r²SCAN+D3(BJ) run on hexagonal B4N3P (P-6m2) finished: volume = 10.7 Å³/atom